{"formula": "amorphous SiO2 with 4.1 OH/nm²", "case": "reaction O-H* + SiHMe(OEt)2 → O-SiHMe(OEt)* + EtOH (first ligand exchange), in-plane supercell area 1.45 nm²", "xc": "RPBE//r2SCAN+rVV10", "remark": "not checked against measurements; one patch of a glass that a learned potential made", "adsorption energy before reaction (negative if bound) [eV]": 0.00, "reaction energy (from the separated reactants to the separated products) [eV]": -0.09, "reaction energy (from the separated reactants to the separated products, at the best site found) [eV]": -0.26, "reaction energy (from the separated reactants to the adsorbed products, before desorption) [eV]": 0.10, "desorption energy of the gaseous product [eV]": -0.19}
{"formula": "clean dimer-reconstructed Si(001)-2×1, four dimers per supercell", "case": "reaction SiH2Cl2(g) → SiHCl2* + H* (dissociative adsorption) at the two atoms of one dimer (bare Si and bare Si), in-plane supercell area 1.18 nm²", "xc": "r2SCAN+rVV10", "remark": "not checked against measurements", "adsorption energy before reaction (negative if bound) [eV]": -0.45, "reaction energy (from the separated reactants to the product) [eV]": -2.48}